Calculated properties

| compound | space group | system | theory | remark | result |
|---|---|---|---|---|---|
| rhombohedral ordered Sn0.25Ge0.75 | R-3, no. 148 | - | MACE-MPA-0 (machine-learned potential) | - | E_form 0.11 eV/atom |
| orthorhombic ordered Mg0.4Cd0.6S0.2Te0.8 | Imm2, no. 44 | (100) facet, 4.5 Å thick film | HSEsol | - | EA 3.12 eV |
| antiperovskite InNSm3 | - | oxygen-for-nitrogen substitution, site fraction 1/8 | DFT (PBEsol) | - | lattice parameter a 4.912 angstrom; ⟨d⟩ from the doped site to its 6 NNs 2.486 angstrom; per-atom volume change ΔV/V0 0.004 % |
| tetragonal IrLaP2Ru | P4/nmm, no. 129 | neutral hydrogen interstitial, simulation box of 30 atoms | r²SCAN+SOC | - | density of electronic states g(E) within roughly 0.4 eV on either side of the Fermi level 0.342 states/eV per atom |
| tetragonal PPd4Si | I41/amd, no. 141 | (110) facet, 6.0 Å thick film | PET-MAD-S 1.6 (machine-learned potential) | - | E_surf 1.11 J/m^2 |
| cubic Ba2IrNbO6 | Fm-3m, no. 225 | potassium-for-barium substitution, site fraction 1/8 | DFT (PBEsol) | doubtful | net spin magnetic moment per cell 0.307 μ_B; largest atomic spin magnetic moment 0.048 μ_B |
| SrCaAuSi3 | Fmmm | neutral Ca-on-Sr antisite, 24-atom cell | r²SCAN+SOC | - | density of electronic states g(E) within roughly 0.4 eV on either side of the Fermi level 0.195 states/eV per atom |
| monoclinic H3RbSi | P21/m, no. 11 | neutral hydrogen-site vacancy (site 1 of 2), simulation box of 30 atoms | DFT (r2SCAN) | - | net spin magnetic moment per cell 1 μ_B; largest atomic spin magnetic moment 0.082 μ_B |
| Cd2HgTe3 | - | (100) film, about 14 Å thick ({11-20} on the underlying hexagonal axes), with S for the outermost Te | hybrid DFT (HSE06) | - | EA 4.29 eV |
| monoclinic CdMgS3Zn | Pm, no. 6 | - | DFT (r2SCAN) | doubtful: it includes the strain energy of another functional's geometry | excess enthalpy over a mechanical mixture of R3m CdZn2S3 and R3m CdMg2S3 5.292 meV/atom |
| trigonal CoNi2Si4Ti2 | P3m1, no. 156 | (11-20) facet, 7.7 Å thick film | DFT (r2SCAN) | - | vacuum work function 4.41 eV |
| anatase-type O2Zr | I41/amd, no. 141 | (110) facet, 7.1 Å thick film | DFT (r2SCAN) | - | mean NN distance 2.001 angstrom; slab thickness d between the centres of the outermost atoms 5.876 angstrom; shortest nearest-neighbor distance 1.941 angstrom |